First-principles data

- gas-phase dissociative ionization e⁻ + i-C4H10 → iBu + H⁺ + 2 e⁻, parent molecule: isobutane: B2GP-PLYP-D3(BJ)//ωB97X-D3(BJ) (remark: this method's mean absolute error is over its lab check's limit) thermodynamic threshold (T = 0 K) 17.80 eV
- gas-phase ion-pair formation e⁻ + HfCl3(NHtBu) → HfCl3⁻ + NHtBu⁺ (rearranged) + e⁻: r²SCAN-D4//ωB97X-D3(BJ) (remark: not checked against measurements) thermodynamic threshold (T = 0 K) 8.29 eV
- gas-phase dissociative ionization e⁻ + GeCl(OMe) → GeCl + OCH3⁺ (rearranged) + 2 e⁻: PBE0-D3(BJ)//ωB97X-D3(BJ) (remark: not checked against measurements) thermodynamic threshold (T = 0 K) 11.11 eV
- the gas-phase dissociative ionization e⁻ + Hf(NH2)2(NMe2) → Hf(NH2)2 + NMe2⁺ + 2 e⁻: PBE0-D3(BJ)//ωB97X-D3(BJ) (remark: not checked against measurements; the spin-orbit correction may lower a closed shell slightly too much; a ground state's spin is unsure; the ion is taken intact, though it has a lower isomer) thermodynamic threshold (T = 0 K) 12.54 eV
- dissociative electron capture by gaseous TaCl3Br2 to give TaCl3Br + Br⁻: ωB97M-V//ωB97X-D3(BJ) (remark: not checked against measurements) thermodynamic threshold (T = 0 K) -0.51 eV
- the gas-phase dissociative ionization e⁻ + Si(CF3)Cl → Si(CF3) + Cl⁺ + 2 e⁻: ωB97M-V//ωB97X-D3(BJ) (remark: not checked against measurements) thermodynamic threshold (T = 0 K) 17.57 eV
- gas-phase negative ion formation via e⁻ + TeHBr → TeH⁻ + Br: PBE0-D3(BJ)//ωB97X-D3(BJ) (remark: not checked against measurements) thermodynamic threshold (T = 0 K) 0.11 eV
- the gas-phase dissociative ionization e⁻ + CH2(SiH3)2 → CH2SiH3⁺ (rearranged) + SiH3 + 2 e⁻, parent molecule: 1,3-disilapropane: PBE0-D3(BJ)//ωB97X-D3(BJ) (remark: not checked against measurements) thermodynamic threshold (T = 0 K) 10.58 eV
- gas-phase negative ion formation via e⁻ + ZrCl3Br → ZrCl3⁻ + Br: B2GP-PLYP-D3(BJ)//ωB97X-D3(BJ) (remark: not checked against measurements; a ground state's spin is unsure; spin-contaminated) thermodynamic threshold (T = 0 K) 3.01 eV
- gas-phase dissociative electron attachment e⁻ + nBuSH → CH3CH2CH2CHSH⁻ + H, parent molecule: 1-butanethiol: B2GP-PLYP-D3(BJ)//ωB97X-D3(BJ) (remark: not checked against measurements) thermodynamic threshold (T = 0 K) 3.33 eV
- gas-phase dissociative ionization e⁻ + SnHMe → SnH + CH3⁺ + 2 e⁻: B2GP-PLYP-D3(BJ)//ωB97X-D3(BJ) (remark: not checked against measurements) thermodynamic threshold (T = 0 K) 12.04 eV
- gas-phase DEA reaction e⁻ + CF2ICF2I → CF2I⁻ + CF2I, parent molecule: tetrafluoro-1,2-diiodoethane: ωB97M-V//ωB97X-D3(BJ) (remark: not checked against measurements) thermodynamic threshold (T = 0 K) 1.15 eV
- gas-phase dissociative ionization e⁻ + TeMeBr → TeBr⁺ + CH3 + 2 e⁻: CCSD(T)//ωB97X-D3(BJ) (remark: not checked against measurements) thermodynamic threshold (T = 0 K) 10.85 eV
- gas-phase electron-impact dissociative ionization e + TiCl3(NC4H8) → TiCl3⁺ + NC4H8 + 2e, ligand: pyrrolidino: ωB97M-V//ωB97X-D3(BJ) (remark: not checked against measurements) thermodynamic threshold (T = 0 K) 12.08 eV
- gas-phase dissociative ionization e⁻ + Si(OH)(OMe)2 → Si(OMe)2⁺ + OH + 2 e⁻: ωB97M-V//ωB97X-D3(BJ) (remark: not checked against measurements) thermodynamic threshold (T = 0 K) 11.80 eV
- gas-phase dissociative ionization e⁻ + Ru(EtCp)Et(CO)2 → RuEt(CO)2⁺ + EtCp + 2 e⁻: PBE0-D3(BJ)//ωB97X-D3(BJ) (remark: not checked against measurements) thermodynamic threshold (T = 0 K) 10.68 eV